Calculated properties

Within DFT-PBEsol, ordered Mg$_{0.8}$Zn$_{0.2}$S (R$\bar{3}$m) (on the lattice of Mg4ZnSe5) is found to have a median optical transition energy E$_{med}$ of 5.417 eV.